First-principles data

## amorphous indium gallium zinc oxide with an atomic ratio of In:Ga:Zn = 1:2:1, Ga atom (bonded to 5 O; 3.89 Å from the defect) at an O vacancy (charge +2; the missing O was bonded to 2 In and 1 Ga; nearest metals In at 2.4 Å, Ga at 2.6 Å, Ga at 2.8 Å, In at 3.0 Å and Ga at 3.2 Å)
r²SCAN results
remark: such values missed their lab check; a learned potential made the glass
quadrupole coupling C_Q of ⁷¹Ga: -12.7 MHz
field-gradient asymmetry η: 0.41

## underdense amorphous InGaZnO4 of density 5.53 g/cm³, O atom (bonded to 2 In and 1 Zn at 1.90 to 2.09 Å), melt-quench model no. 4, without defects
HSE06 on r2SCAN geometries results
remark: such values missed their lab check; a learned potential made the glass
quadrupole coupling C_Q of ¹⁷O: 2.75 MHz

## wurtzite-structure Ga0.75Sc0.25N with 6.25% anion-site occupancy by oxygen and 2.08% charge-compensating metal-site vacancies, no applied stress, one SQS realization with cell contents Ga35Sc12N45O3
PBEsol results
remark: not checked against measurements
longitudinal sound speed along c at open circuit: 6.98 km/s

## bare TiN(100), reaction Ru(chd)(CO)3 → C9H7O3Ru* + H* (by C-H scission, on the surface's metal atoms; Ru(chd)(CO)3 = tricarbonyl(1,3-cyclohexadiene)ruthenium) at a full inhibitor layer of butanethiol (bound by BuSH → C4H9S* + ½ H2; 5.6 per nm²), 1.78 nm² cell
optB88-vdW//r2SCAN+rVV10 results
remark: not checked against measurements; from a constrained structure, not a true saddle; its electronic state is in doubt; the inhibitors move aside, over an unknown barrier; the reference layer relaxed to a lower form
activation barrier (from the adsorbed state): 5.59 eV

## 4H-SiC, O in an interstitial position (O_{i}), 4H polytype, charge -1, spin 1/2, about Cs symmetry, nucleus: C with 4 Si at 1.82 to 1.88 Å, 1.88 Å from the atom with the most spin
DD-PBE0 on HSE06 geometries results
remark: this charge is never the stable one; probably depends on the cell's size
net spin on the atom (in its Voronoi cell): 0.030 electrons

## WSi2 [I4/mmm, No. 139], freestanding 1.78-nm-thick (101)-oriented thin film, 18 atomic planes, Si termination top and bottom, bulk-truncated d_12(Si–W) = 0.99 Å, 300 K, I ∥ [010]
PBEsol on rescaled r2SCAN geometries results
remark: not checked against measurements
ballistic conductance per width: 9.07 G₀/nm
ballistic conductance per cross-sectional area: 0.394 ×10¹⁵ S/m²
ratio to the bulk's ballistic conductance per area: 2.91
ratio to the bulk's conductivity (at the same constant relaxation time): 1.60

## NbRh3 [Pm-3m]
r²SCAN results
remark: not checked against measurements
squared Drude plasma energy: 33.2 eV²

## Si, Ga substitutional complexed with Fe in an interstitial position (Ga_{Si}–Fe_{i}), charge +1, spin 2, about Cs symmetry, nucleus: Si with 4 Si at 2.36 to 2.40 Å and 1 Fe at 2.89 Å, 2.89 Å from the atom with the most spin, mean of 2 alike
DD-PBE0 on HSE06 geometries results
remark: the isotropic part lacks core polarization
isotropic ²⁹Si hyperfine coupling a: -5.40 MHz
axial ²⁹Si hyperfine coupling b (A∥ = a + 2b): -0.50 MHz

## the gas-phase dissociative electron attachment e⁻ + Ru(allyl)Br(CO) → Ru(allyl)(CO) + Br⁻
B2GP-PLYP-D3(BJ)//ωB97X-D3(BJ) results
remark: not checked against measurements
thermochemical threshold energy at 0 K: 0.41 eV

## H* on clean GaP(110), surface concentration 0.80E14 cm-2
r2SCAN+rVV10 results
remark: the gap nearly closes, so it's sensitive to the cell and method
net Bader charge on the adsorbate: -0.48 e
vacuum level shift on adsorption: -0.26 eV
magnitude of the adsorbate's Hirshfeld spin moment: 0.00 μB

## neutral aqueous hydrolysis of Ge(OH)3-Cl at the Ge–Cl bond, neat H₂O, associative path, 3 added explicit H₂O
r2SCAN-D4/SMD//B3LYP-D4 results
remark: this method missed its lab check
Gibbs energy barrier at 25 °C (largest rise from the reactants or any minimum reached first): 19.6 kJ/mol
log10 of the Eyring rate per bond in s⁻¹ (25 °C, in pure water): 9.4

## heavily doped GaAs (F-43m) with 1.56% substitution of Ga by Mg ([Mg] = 3.4×10²⁰ cm⁻³), periodically repeated neutral dopants, lattice constants fixed at the undoped r2SCAN values, no SOC
TASK on r2SCAN geometries results
remark: not checked against measurements
band velocity relative to the undoped band's (corrected for the array's band folding, at the Fermi surface): 0.96
spectral weight kept by the unfolded band (at the Fermi surface): 96 %
share of the band on Mg (at the Fermi surface): 0.3 %
share of the band on the replaced atom before doping (at the Fermi surface): 0.4 %

## methylated amorphous SiO2 (a model of SiOCH), with 2.8 Si-CH3 and 1.4 OH per nm², Mo(C6H6)2 adsorbed, 1.45 nm² cell
HSE06-D3(BJ)//r2SCAN+rVV10 results
remark: not checked against measurements; a structure isn't fully relaxed; one patch of a glass that a learned potential made; the slab may have a lower form
molecular adsorption energy (negative if bound): -0.83 eV

## AlH(CH3)2 + HI → Al(CH3)2I + H2 (gas-phase protonolysis)
collision theory for hard spheres 5 Å across results
remark: not checked against measurements; no saddle was found, and the real rate may be far lower; a second search found a slower path, over a saddle
log10 of an upper bound on the rate constant in cm³ molecule⁻¹ s⁻¹ (100 °C, high-pressure limit): -9.5
log10 of an upper bound on the rate constant in cm³ molecule⁻¹ s⁻¹ (200 °C, high-pressure limit): -9.4
log10 of an upper bound on the rate constant in cm³ molecule⁻¹ s⁻¹ (300 °C, high-pressure limit): -9.4
log10 of an upper bound on the rate constant in cm³ molecule⁻¹ s⁻¹ (400 °C, high-pressure limit): -9.3

## bare (111) face of copper, reaction Hf(NMe2)4 → Hf(NMe2)3* + NMe2* (Hf(NMe2)4 = tetrakis(dimethylamido)hafnium) at a full inhibitor layer of acetic acid (bound by AcOH → C2H3O2* + ½ H2; 6.7 per nm²), less one molecule per cell,, in-plane cell area 1.48 nm², pressure of the gas 10 Pa
transition-state theory on r2SCAN+rVV10 results
remark: not checked against measurements; the inhibitors move aside, over an unknown barrier; with estimated vibrations
log10 of the prefactor of the reaction from the adsorbed state in s⁻¹ (250 °C): 9.9
log10 of the rate constant of the reaction from the adsorbed state in s⁻¹ (250 °C): 2.9

## the reaction CHCHCHCHCO* → CCHCHCHCO* + H* on Rh(111)
harmonic transition-state theory on optB88-vdW//rev-vdW-DF2 results
remark: the same calculation in rev-vdW-DF2 missed its lab check on barriers
log10 of the forward rate constant in s⁻¹ (200 °C): 7.5
log10 of the forward rate constant in s⁻¹ (300 °C): 8.6
log10 of the forward rate constant in s⁻¹ (400 °C): 9.3
log10 of the backward rate constant in s⁻¹ (300 °C, per site at unit coverages): 8.3

## gas-phase reaction SeH2 + H2O → SeH(OH) + H2
PBE0-D3(BJ) results
magnitude of the transition state's imaginary frequency: 1865 cm-1
O-H distance in the transition state (breaking bond): 1.326 Å
Se-H distance in the transition state (breaking bond): 2.007 Å
H-H distance in the transition state (forming bond): 0.926 Å
Se-O distance in the transition state (forming bond): 2.079 Å

## layer-ordered wurtzite GaN with Sc on 50% of cation sites, filling one basal plane after the next adjacent one, Ga24Sc24N48 periodic cell, no epitaxial constraint, relaxed lattice, free of domain walls
PBEsol results
remark: the same calculation in r2SCAN+rVV10 missed its lab check
piezoelectric constant d33: 9.4 pm/V
piezoelectric constant d31: -4.0 pm/V
piezoelectric constant d15: -5.5 pm/V
piezoelectric constant d33,f of a clamped film (along c): 5.34 pm/V

## free-standing Hf0.5Zr0.5O2 slab (parent phase: tetragonal P42/nmc, orientation: (001), cation layers: 6), -1.5% equibiaxial strain, adsorbate-free, plane-by-plane Hf/Zr alternation, hkl relative to a 3.6 × 3.6 × 5.2 Å cell
r2SCAN+rVV10 results
remark: not checked against measurements
surface energy (mean of both faces, relative to the equally strained crystal): 1.7 J/m2
energy relative to the bulk monoclinic (P21/c) phase without strain: 557.5 meV per cation
energy of the equally strained crystal that it was cut from relative to the bulk monoclinic (P21/c) phase without strain: 123.8 meV per cation
magnitude of the difference between its faces' vacuum levels: 0.00 eV

## GaN, Li dopant on a Ga site complexed with a Sn dopant on a Ga site (Li_{Ga}–Sn_{Ga}), C1-symmetric defect with net charge 0
r²SCAN results
mean distance from Li to 3 N neighbours (for the defect's Li): 1.979 Å
net spin moment: 1 μB

## cyclo-C(CHCH3)CHCHCHCH adsorbed on the Al/Ni-terminated NiAl(110) surface
RPBE//rev-vdW-DF2 results
remark: the same calculation in rev-vdW-DF2 missed its lab check
adsorption energy (negative if bound): 0.28 eV
formation energy (against CH4(g) and H2(g)): 9.32 eV

## substrate-free HfO2 film with a thickness of 2 cation layers, cut parallel to the (001) plane of the polar Pca21 crystal, bulk polarization along c, pristine surfaces, named by the polarization of the unrelaxed slab
one-shot HSE06 on r2SCAN+rVV10 orbitals and geometries results
remark: not checked against measurements; the film left that phase as it relaxed, and what it became depends on the search; the k-mesh can miss a band edge
ionisation energy (polarization's positive face): 8.34 eV
ionisation energy (polarization's negative face): 8.34 eV
electron affinity (polarization's positive face): 2.29 eV
electron affinity (polarization's negative face): 2.29 eV
calculated band gap (counting any surface states): 6.0 eV

## alpha-Al2O3 [R-3c], interstitial Ir, net spin 0 μB at charge +3 and 1 μB at charge +2, in a metastable form at charge +2
DD-r2SCAN results
remark: the same atoms are lower as another defect; such barriers missed their lab check, and real ones can be far lower
Marcus capture barrier (electron capture at charge +3): 0.86 eV
classical capture barrier from the configuration-coordinate curves (hole capture at charge +2): 2.08 eV
Marcus capture barrier (hole capture at charge +2): 1.62 eV

## pristine wurtzite ZnO(10-10), Hf atom (in C9H24HfN3; bonded to 3 N, and to 2 O of the surface) of the adsorbed product of the step Hf(NEtMe)4 → Hf(NEtMe)3* + NEtMe*, areal coverage of 0.75 per square nanometer
r2SCAN ΔSCF on r2SCAN+rVV10 geometries results
remark: not checked against measurements; the product may have lower forms; less sure for a transition metal in a compound
core-level Hf 4f7/2 binding-energy shift (relative to Hf bonded to 4 N in gaseous Hf(NEtMe)4): 1.05 eV
initial-state part of the Hf 4f7/2 shift (relative to Hf bonded to 4 N in gaseous Hf(NEtMe)4): 2.00 eV
final-state (screening) part of the Hf 4f7/2 shift (relative to Hf bonded to 4 N in gaseous Hf(NEtMe)4): -0.95 eV

## porous organosilicate glass (SiCOH) with two methyl groups to three Si (modelled as Si27C18O45H54), reaction Si-O + HF → Si-F + H-O of one molecule with one Si-O bond, at one 1.63 Å bond picked as typical, with the attacked Si bonded to 3 O and 1 C, and the leaving O to 2 Si at an angle of 133° to the bond
transition-state theory on r2SCAN+rVV10 results
remark: not checked against measurements; the glass is a bond-switching model; no tunnelling or back reaction
log10 of the prefactor in s⁻¹ (including the zero-point term, 25 °C): 13.1
log10 of the rate constant in s⁻¹ (once the molecule is beside the bond, 400 °C): 2.4
log10 of the rate per bond in s⁻¹ (in equilibrium with the gas at 1 bar, 400 °C): -1.3
log10 of the prefactor in s⁻¹ (including the zero-point term, 400 °C): 12.5
log10 of the rate constant in s⁻¹ (once the molecule is beside the bond, 900 °C): 6.5
log10 of the rate per bond in s⁻¹ (in equilibrium with the gas at 1 bar, 900 °C): 1.7

## loss of one Cl atom from adsorbed SiClI2 to the surface, forming SiI2* and Cl*, on Si-terminated NiSi2(111)
optB88-vdW//rev-vdW-DF2 results
remark: the same calculation in rev-vdW-DF2 missed its lab check; a reactant or product has no intact minimum
activation barrier from the adsorbed reactant: 0.72 eV

## HfO2:Er (Pca2₁, 12.5% cation-site substitution, 3.12% of O sites vacant for charge balance), fully relaxed, one Hf28Er4O62 SQS, uniform switching through the tetragonal P4_2/nmc structure
HSE06 on r2SCAN+rVV10 geometries results
remark: not checked against measurements
switching barrier: 37.7 meV per formula unit

## fluorinated bixbyite Y2O3(111), F areal density 3.1 × 10¹⁴ cm⁻², top Y atom (originally bonded to 3 O and 3 F) carrying 1 hfac (the surface has 1 F fewer), lateral cell area of 1.94 nm²
r2SCAN+rVV10 results
remark: a state may be metastable
Bader charge of the Y atom: 2.23 e
total Bader charge of the ligands: -0.93 e
outward displacement of the Y atom: 0.01 Å
length of the Y atom's shortest bond to the surface: 2.16 Å
number of the Y atom's remaining bonds to the surface: 5

## regular Si-Si bond site near the interface in model 2 of the SiO2/Si(001) stack, 0.7 Å into the Si from interface 1, at a site bonded to 1 O + 3 Si
HSE06 results
remark: one site in one model
net spin moment (charge state 0): 0.00 μB
shortest distance across the vacancy, Si-Si (charge state 0): 2.31 Å

## Si4O5N2/Si(001) interface with a nearby nitrogen vacancy, site in the amorphous Si4O5N2 film, 1.0 Å off interface 2, CN = 3 (Si)
HSE06 results
remark: one site in one model; shallow levels aren't counted; the defect moves or rebonds away from this site
stable charge with the Fermi level at the VBM of Si: 1 e
stable charge with the Fermi level at the CBM of Si: 0.00 e

## gas-phase reaction Ir(acac)(C4H6) → Ir(acac) + butadiene, C4H6: butadiene, acac: acetylacetonato
a collision-limit estimate on r2SCAN-D4//PBE0-D3(BJ) results
remark: not checked against measurements
log10 of an upper bound on the high-pressure rate constant in s⁻¹ (200 °C): -25.0
log10 of an upper bound on the high-pressure rate constant in s⁻¹ (300 °C): -17.1
log10 of an upper bound on the high-pressure rate constant in s⁻¹ (400 °C): -11.6

## PtAl [P213, No. 198], N in an interstitial position (N_{i})
LAK + defect scattering theory results
remark: not checked against measurements; only the initial slope, as a whole at.% may add far less; may not be converged with the cell's size
residual resistivity in the dilute limit: 148 μΩ cm per at.%